DFT results

Q: What does rev-vdW-DF2 give for the formation of Al(CH$_3$CH(CH$_2$)CH$_3$)3* and F* from Al(CH$_3$CH(CH$_2$)CH$_3$)3F* on the RuAl(100) slab terminated by Al atoms (remark: this method missed its lab check; only an estimate, as no saddle converged)?
A: The activation barrier from the adsorbed reactant is 1.75 eV.

Q: What does a collision-limit estimate on PBE0-D3(BJ) give for the gas-phase reaction Nb(OH)5 → Nb(OH)4 + OH (remark: not checked against measurements)?
A: The log10 of an upper bound on the high-pressure rate constant in s⁻¹ (200 °C) is -25.5, the log10 of an upper bound on the high-pressure rate constant in s⁻¹ (300 °C) is -17.8 and the log10 of an upper bound on the high-pressure rate constant in s⁻¹ (400 °C) is -12.5.